First-principles data

r2SCAN run on amorphous InGaZnO4, O atom (bonded to 1 In and 2 Ga at 1.85 to 2.16 Å), defect-free, quenched sample 1 (remark: such values missed their lab check; a learned potential made the glass) finished: NQCC C_Q for ¹⁷O = 5.17 MHz, electric field gradient asymmetry parameter = 0.14